First-principles data

In2AlGaN4 (#6); GGA-PBEsol (remark: doubtful: it includes the strain energy of another functional's geometry); E_mix (ref. InGaN2 and InAlN2, both Pmn21) 1.263 meV per atom